First-principles data

Task: estimate the DFT (r2SCAN) result for the (331) facet of Mn2 Ta1 V1 (Fm-3m, cubic) (ISPIN = 1).
Answer: γ_surf 3.59 J m-2